rhombohedral Fe$_3$GaO$_6$ [R3], lead dopant on a gallium site (Pb$_{\mathrm{Ga}}$), site fraction 1/4 by LDA (remark: doubtful: it includes the strain energy of another functional's geometry) → substitution energy 3.45 eV